Simulation summary

lanthanum gallium bromide (LaGa2Br5) (space group C2/c) by r2SCAN+rVV10 shifted to the HSE06 gap -> onset of direct absorption at 1 per μm 3.16 eV, calculated onset above band gap 0.01 eV, onset of direct absorption at 10 per μm 3.61 eV, direct absorption at 589 nm 0.00 per μm, efficiency of an ideal solar cell 0.5 μm thick by direct absorption 3.0 %
Ni5GeTe2 (space group I4/mmm) by r2SCAN+rVV10 -> states at Fermi level with spin-orbit coupling 0.51 per eV per atom
FeGeOSe (space group Pca21) by r2SCAN shifted to the HSE06 gap -> refractive index at long wavelengths 2.55, electronic permittivity 6.53, refractive index at 589 nm 2.82, birefringence at long wavelengths 0.280, birefringence at 589 nm 0.442, onset of direct absorption at 1 per μm 2.38 eV
intermetallic YMg16Al12 (space group R3m) by r²SCAN -> field gradient Vzz (Y) -0.69 ×10²¹ V/m², field gradient's asymmetry (Y) 0.00
neodymium cobalt arsenide (NdCo2As2) (space group I4/mmm) by r²SCAN -> interband ε2 (0.5 eV) 26, interband ε2 (0.75 eV) 30, interband ε2 (1 eV) 25, interband ε2 (1.25 eV) 21, interband ε2 (1.5 eV) 19, interband ε2 (2 eV) 15
EuCoSiN (space group P4/nmm) by r²SCAN -> mean Bader charge (Eu) 1.59 e, mean Bader charge (Co) -0.63 e, mean Bader charge (Si) 1.09 e, mean Bader charge (N) -2.04 e
lithium cobalt chloride (LiCoCl3) (space group P21/m) by r2SCAN+U+rVV10 -> mean spins with what they induce (Co) 3 μB
CsMnTiBr6 (space group C2) by r2SCAN+U+rVV10 shifted to the HSE06 gap -> refractive index at long wavelengths 1.80, electronic permittivity 3.23, refractive index at 589 nm 1.85, birefringence at long wavelengths 0.027, birefringence at 589 nm 0.040, onset of direct absorption at 1 per μm 2.87 eV
CsNbS4 (space group C2/c) by r2SCAN+rVV10 shifted to the HSE06 gap -> refractive index at 589 nm (at 20° from a) 2.28, refractive index at 589 nm (at 20° from c) 2.69, refractive index at 589 nm (along b) 3.07
intermetallic ZrRh2Au (space group P4/mmm) by r²SCAN -> calculated band gap with spin-orbit coupling 0.00 eV
intermetallic LaRhAl6 (space group P4/mmm) by r²SCAN -> width of hyperbolic range 0.00 eV, mean interband ε2 from 800 to 2500 nm 38
ScNiBN (space group P4/nmm) by r²SCAN -> states at the Fermi level per eV per atom of its element (Sc 3d) 0.43, states at the Fermi level per eV per atom of its element (Ni 3d) 0.51, states at the Fermi level per eV per atom of its element (B 2p) 0.23, states at the Fermi level per eV per atom of its element (N 2p) 0.11
AgMgF4 (space group P21/c) by r²SCAN -> shear modulus 28.6 GPa, Young's modulus 77.3 GPa, Poisson ratio 0.35, density 4.61 g/cm³, hydrostatic bulk modulus 81.7 GPa, universal anisotropy index 3.1
intermetallic CeCr4Al8 (space group I4/mmm) by r²SCAN -> shear modulus 83.8 GPa, Young's modulus 192 GPa, Poisson ratio 0.14, density 4.34 g/cm³, hydrostatic bulk modulus 89.2 GPa, universal anisotropy index 0.08
gold iridium sulfide (AuIrS2) (space group P2/c), 193Ir Mössbauer spectrum by r²SCAN -> isomer shift against Ir metal (Ir) -0.48 mm/s
intermetallic Ce2Ir7 (space group R-3m) by r²SCAN -> mean Bader charge (Ce) 1.63 e, mean Bader charge (Ir) -0.46 e
Fe5Zn3 (space group Cmmm) by r²SCAN -> elastic constant (C44) 134 GPa, elastic constant (C55) 109 GPa, elastic constant (C66) 98.8 GPa
C12H11N3 (space group P21) by r2SCAN+rVV10 shifted to the HSE06 gap -> onset of direct absorption at 1 per μm 3.27 eV, calculated onset above band gap 0.02 eV, onset of direct absorption at 10 per μm 3.27 eV, direct absorption at 589 nm 0.00 per μm, efficiency of an ideal solar cell 0.5 μm thick by direct absorption 1.9 %
intermetallic Pt3SnBi5 (space group P2/m) by r2SCAN+rVV10 -> resistivity times mean free path along worst axis 33.9 ×10⁻¹⁶ Ω m²
magnesium zirconium molybdenum oxide (MgZrMoO6) (space group P42nm) by r2SCAN shifted to the HSE06 gap -> onset of direct absorption at 1 per μm 3.48 eV, calculated onset above band gap 0.45 eV, onset of direct absorption at 10 per μm 3.62 eV, direct absorption at 589 nm 0.00 per μm, efficiency of an ideal solar cell 0.5 μm thick by direct absorption 1.5 %
Hf4GaC2As (space group P-6m2) by r²SCAN -> colour CIELAB (L*) 72, colour CIELAB (a*) 2, colour CIELAB (b*) 4, colour CIELAB (C*) 4
Ta5Si3N (space group P63/mcm) by r²SCAN -> shear modulus 134 GPa, Young's modulus 339 GPa, Poisson ratio 0.27, density 12.9 g/cm³, hydrostatic bulk modulus 240 GPa, universal anisotropy index 0.05
NaGd(SeO4)2 (space group P-1) by r²SCAN -> effective density of valence states at 300 K 5.2e+20 per cm³, distance to the next valence band of its spin 0.05 eV, distance to the valence top of the other spin 0.01 eV
AgRhGeS4 (space group Imma) by r²SCAN -> electron mass (along a) 0.45 m_e, electron mass (along c) 0.58 m_e, electron mass (along b) 0.68 m_e